I adsorbed on clean Ir(111), coverage 3.9 nm⁻², 0.76 nm² cell
functional: r2SCAN+rVV10
remark: from a provisional projection
average per-bond ICOHP of a 3-fold iridium-coordinated iodine adatom at an fcc site (I–Ir bonds): -1.72 eV
average I-Ir bond order (ICOBI) for added I at an fcc hollow site bonded to 3 Ir: 0.30